Computed values

| Crystal | Symmetry | System | Functional | Remark | Result |
|---|---|---|---|---|---|
| α-Al2O3 | R-3c | interstitial H, net spin 1 μB at charge 0 and 0 μB at charge -1 | HISS | one charge is never the lowest (negative U) | configuration-coordinate difference ΔQ between the q = 0 and q = -1 equilibrium geometries 2.64 amu^½ Å; maximum atomic displacement between charge states 0 and -1 0.30 Å |
| the reaction cyclo[CH(CH2CH3)CH2CH2CH2CH2CH2]* → cyclo[C(CH2CH3)CH2CH2CH2CH2CH2]* + H* on Ru(0001) | - | - | harmonic transition-state theory on RPBE//rev-vdW-DF2 | the reactant is unbound in this method, so this means little | log10 of the forward rate coefficient in s⁻¹ at 200 °C 0.7; log10 of the forward rate coefficient in s⁻¹ at 300 °C 2.9; log10 of the forward rate coefficient in s⁻¹ at 400 °C 4.4 |
| near-interface O vacancy in a-Al2O3/β-Ga2O3(-201) | - | 0.8 Å into the β-Ga2O3 from interface 2, at a site bonded to 3 Ga | HSE06 | one site in one model; a metastable level; includes a wider rearrangement of the stack; this method missed its lab check | (+2/+1) CTL referenced to the VBM of β-Ga2O3 3.68 eV; transition level below conduction band of β-Ga2O3 (+2/+1) 0.52 eV; +2/+1 trap level above the valence band edge of amorphous Al2O3 2.97 eV; trap depth below the conduction band of amorphous Al2O3, +2/+1 transition 2.47 eV |
| Al3Os2 | I4/mmm | Os antisite on the Al site (Os_Al), the 2a Al site | PBEsol + defect scattering theory | not checked against measurements | isotropic average of the dilute-limit defect resistivity per at.% 61.2 μΩ cm per at.% |
| CNC(CH2)NC(ads) → CNCNC(ads) + CH2(ads) on Ni(111) | - | - | rev-vdW-DF2 | not checked against measurements | reaction energy at infinite separation of the adsorbed species 1.47 eV |
| the reaction CO* → C* + O* on Si-terminated tetragonal WSi2(112) | - | - | optB88-vdW//rev-vdW-DF2 | the same calculation in rev-vdW-DF2 missed its lab check; the surface itself rearranges | forward activation barrier from the adsorbed reactant 0.86 eV; transition-state energy relative to the gas-phase reactant 0.04 eV |
| process GeCl2I(g) + e⁻ → GeClI(g) + Cl⁺(g) + 2e⁻ | - | - | B2GP-PLYP-D3(BJ)//ωB97X-D3(BJ) | not checked against measurements | 0 K thermochemical threshold energy 14.96 eV |
| bare Cu(111) versus β-Si3N4(0001) with 6.0 OH and 6.0 NH per nm² | - | initial uptake of tetraisopropoxohafnium with no inhibitor, precursor at 10 Pa | transition-state theory on rev-vdW-DF2//r2SCAN+rVV10 (no better than guessing on published processes) | this method missed its lab check on sticking probabilities; first steps on ideal surfaces, not a film's selectivity; the limits are for a further step that takes 1 s or no time; the slab has a lower form; this approach missed its lab check on selectivity; uptake on Cu(111) may be too high | lower limit of log10(uptake rate on Cu(111) / uptake rate on hydroxylated Si3N4) at 150 °C -2.8; lower limit of log10(uptake rate on Cu(111) / uptake rate on hydroxylated Si3N4) at 250 °C -3.8; lower limit of log10(uptake rate on Cu(111) / uptake rate on hydroxylated Si3N4) at 350 °C -3.7; upper bound of log10 of the Cu(111)-to-hydroxylated-Si3N4 uptake-rate ratio at 150 °C 0.0; upper bound of log10 of the Cu(111)-to-hydroxylated-Si3N4 uptake-rate ratio at 250 °C -0.6; upper bound of log10 of the Cu(111)-to-hydroxylated-Si3N4 uptake-rate ratio at 350 °C -1.0 |
| gas-phase formation of the bare Hf⁺ ion via e⁻ + Hf(NH2) → Hf⁺ + NH2 + 2e⁻ | - | - | B2GP-PLYP-D3(BJ)//ωB97X-D3(BJ) | not checked against measurements; an atom's spin-orbit lowering may be too small | 0 K thermochemical threshold energy 10.92 eV |
| In2O3 in the amorphous phase | - | O atom (neighbours In at 2.08 Å (which has 5 O), In at 2.15 Å (6 O), In at 2.15 Å (6 O); 3.3 Å from the defect) at an O vacancy holding one H (charge +1; as H on metal; the missing O was bonded to 3 In; nearest metals In at 2.3 Å, In at 2.7 Å, In at 2.8 Å, In at 2.8 Å and In at 3.6 Å) | LAK on r2SCAN geometries | such values missed their lab check; a learned potential made the glass | NQCC C_Q for ¹⁷O 5.09 MHz; quadrupole asymmetry parameter η 0.34 |
| P42/nmc tetragonal HfO2 containing 12.5% titanium on the metal sites | - | clamped to the polar phase's (001) plane at -2% biaxial strain, in its own lowest orientation, one quasi-random Hf28Ti4O64 cell | r2SCAN+rVV10 | the tetragonal cell is distorted, and is tetragonal only on average | average volume per cation 32.76 Å3; average in-plane normal stress, (σ_1 + σ_2)/2, tension positive -4.8 GPa |
| β-Si3N4 | P63/m | Cr on Si's site, charge +1, spin 1/2, about Cs symmetry, nucleus: Si with 4 N at 1.72 to 1.76 Å, 3.04 Å from the atom with the most spin, mean of 3 alike | r2SCAN on HSE06 geometries | the isotropic part lacks core polarization | isotropic hyperfine constant a(²⁹Si) -24.6 MHz; anisotropic HF interaction constant b for ²⁹Si (defined by A∥ = a + 2b) -1.79 MHz |